Computed values

[LAK on r2SCAN geometries] amorphous In-Ga-Zn-O (In:Ga:Zn = 2:1:1), O atom (bonded to 3 In and 1 Ga; 3.01 Å from the defect) at interstitial H (charge +1; as a hydroxyl; nearest metals In at 2.5 Å, In at 2.5 Å, Ga at 2.5 Å, Ga at 2.5 Å and In at 2.9 Å) (remark: such values missed their lab check; a learned potential made the glass): ¹⁷O quadrupolar coupling constant C_Q = -4.30 MHz
[LAK on r2SCAN geometries] amorphous In-Ga oxide (In:Ga = 3:1), O atom (bonded to 3 In; to 4 In without the defect; 1.98 Å from the defect) at an O vacancy (charge +2; the missing O was bonded to 3 In and 1 Ga; nearest metals In at 2.0 Å, In at 2.0 Å, Ga at 2.2 Å, In at 2.6 Å and Ga at 3.7 Å) (remark: such values missed their lab check; a learned potential made the glass): ¹⁷O quadrupolar coupling constant C_Q = 4.29 MHz
[DFT-r2SCAN] amorphous indium gallium oxide with an atomic In:Ga ratio of 1:1, O atom (bonded to 1 In and 2 Ga; 2.94 Å from the defect) at an O vacancy holding two H (charge 0; as two H on metals; the missing O was bonded to 2 In and 1 Ga; nearest metals Ga at 1.7 Å, In at 2.2 Å, In at 2.2 Å, In at 3.6 Å and Ga at 3.7 Å) (remark: such values missed their lab check; a learned potential made the glass): ¹⁷O quadrupolar coupling constant C_Q = 5.24 MHz, quadrupolar asymmetry = 0.45
[r2SCAN with semicore states] amorphous In-Ga-Zn oxide (In:Ga:Zn = 3:2:1), O atom (bonded to 1 In, 1 Ga and 2 Zn at 1.82 to 2.36 Å), defect-free, quenched sample 8 (remark: such values missed their lab check; a learned potential made the glass): ¹⁷O quadrupolar coupling constant C_Q = -2.89 MHz
[LAK on r2SCAN geometries] amorphous indium gallium oxide with an atomic In:Ga ratio of 1:5, O atom (bonded to 1 In and 2 Ga; 3.23 Å from the defect) at an O vacancy (charge +2; the missing O was bonded to 1 In and 2 Ga; nearest metals Ga at 2.4 Å, Ga at 2.6 Å, In at 2.6 Å, In at 3.0 Å and Ga at 3.1 Å) (remark: such values missed their lab check; a learned potential made the glass; includes a lasting rearrangement of the glass): ¹⁷O quadrupolar coupling constant C_Q = 3.51 MHz
[DFT-r2SCAN] amorphous In-Ga-Zn-O (In:Ga:Zn = 2:3:1), O atom (bonded to 1 In, 2 Ga and 1 Zn; 3.27 Å from the defect) at interstitial H (charge -1; as a hydroxyl; nearest metals Zn at 2.2 Å, In at 2.4 Å, In at 2.6 Å, In at 2.8 Å and Ga at 3.3 Å) (remark: such values missed their lab check; a learned potential made the glass; metals trap two of the electrons, and in HSE06 such forms are almost never as stable as charge +1): ¹⁷O quadrupolar coupling constant C_Q = 4.20 MHz, quadrupolar asymmetry = 0.46
[HSE06 on r2SCAN geometries] amorphous indium zinc oxide with an atomic In:Zn ratio of 2:1, O atom (bonded to 2 In and 1 Zn; to 2 In and 2 Zn without the defect; 3.00 Å from the defect) at interstitial H (charge -1; as H on metal; nearest metals Zn at 1.7 Å, In at 1.9 Å, Zn at 2.8 Å, Zn at 3.0 Å and Zn at 3.4 Å) (remark: such values missed their lab check; a learned potential made the glass; usually not the lowest form at this charge; includes a lasting rearrangement of the glass): ¹⁷O quadrupolar coupling constant C_Q = 2.89 MHz
[HSE06 on r2SCAN geometries] amorphous Ga2O3, O atom (bonded to 3 Ga; 3.82 Å from the defect) at an O vacancy (charge +2; the missing O was bonded to 3 Ga; nearest metals Ga at 2.4 Å, Ga at 2.7 Å, Ga at 2.8 Å, Ga at 3.0 Å and Ga at 3.0 Å) (remark: such values missed their lab check; a learned potential made the glass): ¹⁷O quadrupolar coupling constant C_Q = 6.08 MHz
[LAK on r2SCAN geometries] a-InGaZnO4 (low density, 4.75 g/cc), O atom (bonded to 2 In and 1 Ga; 3.83 Å from the defect) at an O vacancy holding one H (charge -1; as H on metal; the missing O was bonded to 3 In; nearest metals In at 1.7 Å, In at 1.7 Å, In at 2.2 Å, Zn at 3.1 Å and Zn at 3.3 Å) (remark: such values missed their lab check; a learned potential made the glass; it may ionize in a larger cell; metals trap two of the electrons, and in HSE06 such forms are almost never as stable as charge +1): ¹⁷O quadrupolar coupling constant C_Q = -3.80 MHz
[DFT-r2SCAN] amorphous In-Ga-Zn-O (In:Ga:Zn = 1:2:1), O atom (bonded to 1 Ga and 3 Zn; 3.76 Å from the defect) at interstitial H (charge -1; as H on metal; nearest metals Ga at 1.6 Å, Zn at 2.1 Å, In at 2.8 Å, Zn at 3.0 Å and Zn at 3.2 Å) (remark: such values missed their lab check; a learned potential made the glass; usually not the lowest form at this charge): ¹⁷O quadrupolar coupling constant C_Q = 2.20 MHz, quadrupolar asymmetry = 0.76
[r2SCAN with semicore states] amorphous indium zinc oxide with an atomic In:Zn ratio of 1:2, O atom (bonded to 2 In and 1 Zn at 1.89 to 2.09 Å), defect-free, quenched sample 5 (remark: such values missed their lab check; a learned potential made the glass): ¹⁷O quadrupolar coupling constant C_Q = 4.61 MHz
[HSE06 on r2SCAN geometries] amorphous indium gallium oxide with an atomic In:Ga ratio of 1:2, O atom (bonded to 2 In and 2 Ga; 3.90 Å from the defect) at interstitial H (charge +1; as a hydroxyl; nearest metals Ga at 2.6 Å, Ga at 2.6 Å, Ga at 2.7 Å, Ga at 3.1 Å and In at 3.3 Å) (remark: such values missed their lab check; a learned potential made the glass; includes a lasting rearrangement of the glass): ¹⁷O quadrupolar coupling constant C_Q = 1.92 MHz